Q: What does r2SCAN give for the perfect 0° (screw) dislocation in gallium arsenide in No. 216 (Burgers vector 1/2⟨110⟩, line along ⟨110⟩, core structure: glide set, reconstructed with a double period, dipole array with cores 20 Å apart) (remark: not checked against measurements)?
A: The smallest Ga-As bond distance in the core region is 2.39 Å, the maximum Ga–As bond length at the dislocation core is 2.62 Å, the As-As bond length at the dislocation core is 2.59 Å and the Ga-Ga bond length at the dislocation core is 2.61 Å.